compound	system	functional	remark	result
mono-H-terminated Si(100)-(2×1) (one H bonded to each dimer atom)	etch step (*O)2(*SiH)SiH + HCl(g) → (*O)2SiHCl + *SiH2 (HCl breaking the Si-Si dimer bond; O inserted in two of its back bonds), periodic surface cell, 1.18 nm² in area	ωB97M-V//r2SCAN+rVV10	r2SCAN+rVV10 missed its lab check on barriers	activation barrier (from the adsorbed state) 1.41 eV; transition-state energy (relative to the separated reactants) 1.29 eV; reverse barrier 2.88 eV; overall barrier (largest rise from any state to a later one) 1.41 eV
α-cristobalite SiO$_{2}$(101) with single silanols (one OH per surface Si) at 4.9 per nm²	reaction O-SiH(NMe2)2* + OH → O-Si(NMe2)2(OH)* + H (ligand's substitution by a radical; following O-H* + SiH(NMe2)3 → O-SiH(NMe2)2* + HNMe2; the grafted Si is bonded to one O of the surface), slab model with a 1.63 nm² lateral cell	ωB97M-V//r2SCAN+rVV10	not checked against measurements; a higher saddle may lie on the way; depends on whether the radical takes a hydrogen bond; the surface has already gained unpaired spins	activation barrier (from the adsorbed state) -0.07 eV